interstitially incorporated Na in amorphous TiO2, q = +1, EF = Eg/2 above the VBM, average of the lowest-energy sites of all cells / HSE06 on r²SCAN geometries (remark: not checked against measurements; a learned potential made the glass) / incorporation energy relative to an isolated Na atom: -4.36 eV
phosphosilicate glass (PSG) with P:Si = 1:8 (Si32P4O74 model), one HF molecule, energetically preferred site in one glass model, centered 2.25 Å from the nearest atom of the unperturbed network, closest approach H–O at 1.48 Å / r²SCAN on r²SCAN+rVV10 geometries (remark: not checked against measurements; the glass is a bond-switching model) / E_sol (vs. free gas, < 0 if bound): -0.65 eV
organosilicate glass (SiCOH) with CH2 as a quarter of its bridges (modelled as Si32C16O48H32), one Cl2 molecule, at one cell's lowest site, centred 3.21 Å from the nearest atom of the undisturbed glass, closest contact Cl to O 2.70 Å / rev-vdW-DF2 on r²SCAN+rVV10 geometries (remark: not checked against measurements; the glass is a bond-switching model; for the intact gas, which may also react with the glass) / E_sol (vs. free gas, < 0 if bound): -0.59 eV
an extra La atom in amorphous silicon oxycarbide with 9% C and no H, charge +1, Fermi level at mid-gap, mean over cells' lowest sites / HSE06 on r²SCAN geometries (remark: not checked against measurements; the glass is a bond-switching model) / incorporation energy relative to an isolated La atom: -6.01 eV
tantalum carbide (TaC) in Fm-3m, cubic, W_Ta defect / PBEsol on r²SCAN geometries (remark: not checked against measurements) / heat of solution of tungsten (references: bulk W and bulk Ta): 1.74 eV
copper dialuminide (CuAl2) in I4/mcm, tetragonal, Li_Cu defect, Δμi ≤ 0 and vacancy E_f ≥ 0 as the only bounds on the rich limits, no limits from other compounds / r2SCAN (remark: not checked against measurements) / dissolution energy of Li from bulk Li (Cu-rich): 0.70 eV / dissolution energy of Li from bulk Li (Al-rich): 0.23 eV
rhodium (Rh) in Fm-3m, cubic, S_i defect, energetically favored site, sulfur surrounded by 6 Rh, supplied by H2S decomposition giving off H2 / r²SCAN+rVV10 on rescaled r²SCAN geometries (remark: not checked against measurements) / dissolution energy neglecting zero-point vibrations: 2.05 eV / solution energy including r2SCAN zero-point energy: 2.00 eV
interstitially incorporated Ru in amorphous W39Si23N38, relaxation started from the biggest holes in the network, averaged over sites / r2SCAN (remark: not checked against measurements; a learned potential made the glass; the glass settled further at some sites) / dissolution energy relative to bulk Ru: 0.35 eV
ruthenium monosilicide (RuSi) in Pm-3m, cubic, S_i defect, ground-state configuration, S adjacent to 2 Si and 4 Ru, for H2S reacting to give dissolved S and free H2 / r2SCAN (remark: not checked against measurements; the small cell strains the interstitial, raising its energy) / dissolution energy neglecting zero-point vibrations: 6.92 eV / zero-point-corrected energy of solution ΔE_sol: 6.86 eV
interstitially incorporated Cu in amorphous HfO2, for q = 0, averaged over cells with only the lowest-energy site of each counted / PBEsol on r²SCAN geometries (remark: not checked against measurements; a learned potential made the glass; charge or spin leaves the guest in some cells; the glass settled further in some cells) / dissolution energy relative to bulk Cu: 2.29 eV / incorporation energy relative to an isolated Cu atom: -1.78 eV
molybdenum (Mo) in Im-3m, cubic, W_Mo defect / RPBE on r²SCAN geometries (remark: not checked against measurements) / dissolution energy of W, referenced to bulk W: -0.01 eV
WSi2 in I4/mmm, Li on Si's site / RPBE on r²SCAN geometries (remark: not checked against measurements; may not be converged with the cell's size) / heat of solution of lithium (references: bulk Li and bulk Si): 0.63 eV